Calculated properties

When In$_{2}$CaSr$_{2}$As$_{4}$ (C2/m) is calculated with DFT-PBEsol, the cell parameter a is 15.95 Å, the lattice parameter b is 4.226 Å, the lattice constant c is 7.393 Å, the density ρ is 5.205 g/cc, the ⟨d$_{NN}$⟩ is 2.793 Å and the β angle of the conventional unit cell is 107.5 degrees.
We ran DFT-HSE06 on ordered In$_{0.5}$Al$_{0.5}$P$_{0.25}$Sb$_{0.75}$ (Cm) and found that its cell parameter a is 14.53 Å, its lattice parameter b is 4.381 Å, its lattice constant c is 7.553 Å, its density ρ is 4.767 g/cc, its ⟨d$_{NN}$⟩ is 2.568 Å and its β angle of the conventional unit cell is 99.80 degrees.
We ran DFT-r2SCAN on Ga-site Pd in Ga$_{2}$Se$_{2}$Te (I4$_{1}$md) (site fraction 1/12) and found that its cell parameter a is 7.300 Å, its lattice constant c is 10.79 Å, its avg. dopant–NN distance (4 neighbors) is 2.528 Å and its ΔV/V (per-atom volumes) is -1.452 %.
We ran DFT-PBEsol on Bi$_{6}$Ag$_{13}$Mn$_{2}$O$_{18}$ (R3m) (near configuration) and found that its cell parameter a is 10.15 Å, its lattice constant c is 20.28 Å and its shortest Mn–Mn distance is 2.656 Å.
When ordered Hf$_{0.5}$Ti$_{0.5}$NbO$_{4}$ (Pm) is calculated with DFT-r2SCAN, the cell parameter a is 6.538 Å, the lattice parameter b is 4.015 Å and the lattice constant c is 8.355 Å.
We ran DFT-PBEsol on Mg substituting for Nb in GdNbO4 (C2/c) (1 in 4) and found that its cell parameter a is 7.017 Å, its lattice parameter b is 10.94 Å, its lattice constant c is 5.126 Å, its avg. dopant–NN distance (4 neighbors) is 2.022 Å and its ΔV/V (per-atom volumes) is -0.541 %.
We ran DFT-HSE06 on SrGeP2O8 (C2/c) and found that its cell parameter a is 16.41 Å, its lattice parameter b is 5.065 Å and its lattice constant c is 7.946 Å.
When Ca2MnSnSe4 (P2/m) is calculated with DFT-r2SCAN, the cell parameter a is 7.155 Å, the lattice parameter b is 4.141 Å and the lattice constant c is 7.215 Å.
We ran DFT-r2SCAN on Cu4ZnAl3 (Pmma) and found that its cell parameter a is 8.443 Å, its lattice parameter b is 5.555 Å and its lattice constant c is 4.368 Å.
When Al$_{5}$Ni$_{2}$Ti (I4/mmm) is calculated with DFT-r2SCAN, the cell parameter a is 3.917 Å and the lattice constant c is 14.26 Å.
When Sn-site As in strontium stannate (Imma) (site fraction 1/6) is calculated with DFT-r2SCAN, the cell parameter a is 5.697 Å, the lattice parameter b is 8.029 Å, the lattice constant c is 5.737 Å, the avg. dopant–NN distance (6 neighbors) is 1.953 Å and the ΔV/V (per-atom volumes) is -1.075 %.
When B substituting for C in LiCoC4O4 (P-43m) (25% B) is calculated with DFT-r2SCAN, the cell parameter a is 5.547 Å, the average distance from the dopant site to its nearest neighbor is 1.231 Å and the ΔV/V (per-atom volumes) is -1.384 %.
We ran DFT-PBEsol on Cu$_{2}$AgCo$_{2}$ (P3m1) and found that its cell parameter a is 2.584 Å and its lattice constant c is 21.01 Å.
When ordered HgSe$_{0.6}$Te$_{0.4}$ (Cm) is calculated with DFT-r2SCAN, the cell parameter a is 7.758 Å, the lattice parameter b is 22.42 Å and the lattice constant c is 10.97 Å.
When Si-site Ge (9-fold site) in Pd$_{6}$LaSi$_{4}$ (P-6m2) (site fraction 1/12) is calculated with DFT-r2SCAN, the cell parameter a is 7.092 Å, the lattice constant c is 4.006 Å, the avg. dopant–NN distance (9 neighbors) is 2.587 Å and the ΔV/V (per-atom volumes) is 0.658 %.
When RuHfSb (F-43m) is calculated with DFT-r2SCAN, the cell parameter a is 6.284 Å, the density ρ is 10.74 g/cc, the ⟨d$_{NN}$⟩ is 2.721 Å and the shortest interatomic distance is 2.721 Å.
When Ni$_{2}$PtFe (I4/mmm) is calculated with DFT-PBEsol, the cell parameter a is 3.639 Å, the lattice constant c is 7.219 Å, the density ρ is 12.80 g/cc, the ⟨d$_{NN}$⟩ is 2.563 Å and the shortest interatomic distance is 2.563 Å.
When InPd$_{14}$Sb (P4/mmm) is calculated with DFT-r2SCAN, the cell parameter a is 5.661 Å and the lattice constant c is 7.722 Å.
We ran DFT-r2SCAN on Ti3TaSn2 (P-3m1) and found that its cell parameter a is 4.687 Å and its lattice constant c is 5.713 Å.
We ran DFT-r2SCAN on CrTiC$_{2}$ (P6$_{3}$/mmc) and found that its cell parameter a is 2.932 Å and its lattice constant c is 9.726 Å.
When platinum ditelluride (P6$_{3}$mc) is calculated with r2SCAN+D3(BJ), the cell parameter a is 3.996 Å, the lattice constant c is 11.37 Å, the density ρ is 9.507 g/cc, the ⟨d$_{NN}$⟩ is 2.690 Å and the mean interlayer distance is 5.686 Å. In experiments on PtTe2 (moncheite, P-3m1), the density is 10.16 g/cm³.
We ran DFT-r2SCAN on Si-site Tl in pyrite-type SiN$_{2}$ (site fraction 1/16) and found that its cell parameter a is 4.499 Å, its avg. dopant–NN distance (6 neighbors) is 2.153 Å and its ΔV/V (per-atom volumes) is 4.045 %.
When Ag substituting for Nb in Heusler NbCo2Al (Fm-3m) (1 in 8) is calculated with DFT-r2SCAN, the cell parameter a is 5.924 Å, the avg. dopant–NN distance (8 neighbors) is 2.633 Å and the ΔV/V (per-atom volumes) is -0.328 %.
When Be substituting for Al (site 1 of 2) in D022 NbAl3 (I4/mmm) (16.7% Be) is calculated with DFT-r2SCAN, the cell parameter a is 3.762 Å, the lattice constant c is 8.582 Å, the avg. dopant–NN distance (12 neighbors) is 2.784 Å and the ΔV/V (per-atom volumes) is -3.681 %.